SnSi3 in R3m, -3% uniaxial strain along [0001] by GGA-PBEsol (remark: without LO-TO splitting) => highest-frequency Γ mode without LO–TO splitting 484 cm^-1
tin(IV) nitride in I-43d by PET-MAD-S 1.6 (machine-learned potential) (remark: without LO-TO splitting) => highest-frequency Γ mode without LO–TO splitting 717 cm^-1